formula	system	functional	remark	DOS within ~0.2 eV of EF [states/eV per atom]
LaBi₃	(100) slab, thickness ≈ 9 Å, indexed as {110} in the underlying tetragonal cell, Pb substituted for the outermost Bi	v2-sregTM	doubtful	0.684